With MS0, we obtain for FrGe2F5 in I4/mmm an orientationally averaged effective hole mass (harmonic average) of 0.536 mₑ.